DD-PBE0 on HSE06 geometries run on diamond (carbon), V_{C}-Al_{C} pair, charge 0, spin 1/2, about Cs symmetry, nucleus: C with 3 C at 1.50 to 1.52 Å and 1 Al at 2.02 Å, 3.0 Å from the atom with the most spin, mean of 2 alike finished: ¹³C Fermi contact term a = -14.3 MHz, b(¹³C) (where A∥ = a + 2b) = -7.17 MHz, Voronoi spin population of the atom = -0.060 electrons